Calculations on the LaTe(100) (Fm-3m)/CsPbCl3(100) (Pm-3m) interface with r²SCAN+rVV10 yield a minimum distance across the interface d_min of 2.92 Å and an interface dipole potential step ΔV of 0.0222 eV.